| crystal | space group | case | functional | result |
|---|---|---|---|---|
| rhombohedral Ba2NiCu | R3m, No. 160 | - | MS-PBEl | mean density of states in a window of roughly ±0.4 eV centred on E_F 0.831 states/eV per atom |
| monoclinic SrCa3Zn | Cm, No. 8 | (0 1 0) facet, 6.2 Å thick film | DFT (r2SCAN) | mean density of states in a window of roughly ±0.2 eV centred on E_F 1.198 states/eV per atom |
| BaPdP | P-6m2 | - | PET-MAD-S 1.6 (machine-learned potential) | atomic volume 24.2 Å³ per atom |
| SrRhAuGa2 | P4/nmm | (110) surface, 8.7 Å film | r2SCAN+D3(BJ)-ATM | E_surf 1.26 J m⁻² |
| rhombohedral WTi2Si2C5 | R3m, No. 160 | B incorporated on the C sublattice (BC) (site 3 of 5), substitution level 1/20 | DFT (r2SCAN) | substitution energy 1.95 eV |
| HfTi3C2N2 | P4mm | (110) surface, 8.7 Å film | DFT-PBEsol | E_surf 1.46 J m⁻² |
| orthorhombic NbSi2C3 | Imm2, No. 44 | (1 0 0) facet, 9.4 Å thick film | PET-OMat-S (machine-learned potential) | E_surf 1.84 J m⁻² |
| RuBiAs | P21/c | (010) surface, 9.7 Å film | DFT-PBEsol | mean density of states in a window of roughly ±0.2 eV centred on E_F 0.492 states/eV per atom |